Computed values

Within MACE-MPA-0+D3(BJ) (machine-learned potential), tetragonal LaSbAs2O8 (I-4) (remark: doubtful: the cell and its end members may not have kept one structure) is found to have a formation energy referenced to the I41/a phases of LaAsO4 and SbAsO4 of 6.467 meV atom⁻¹.